First-principles data

[r2SCAN+SOC] tetragonal copper tin oxide CuSnO2 (P4mm, No. 99), sheet, 1 layer (remark: doubtful): density of electronic states g(E) within roughly 0.2 eV on either side of the Fermi level = 0.226 states/eV per atom
[r²SCAN] rhombohedral Nb2CN (R-3m, No. 166), (11-20) facet, 4.7 Å film: density of electronic states g(E) within roughly 0.2 eV on either side of the Fermi level = 0.565 states/eV per atom
[GGA-PBEsol] orthorhombic cobalt nickel silicide CoNiSi2 (Pmc21, No. 26), (010) facet, 5.8 Å film: density of electronic states g(E) within roughly 0.2 eV on either side of the Fermi level = 0.755 states/eV per atom
[GGA-PBEsol] cubic Ta (Im-3m, No. 229), (110) facet, 18.6 Å film: density of electronic states g(E) within roughly 0.2 eV on either side of the Fermi level = 1.300 states/eV per atom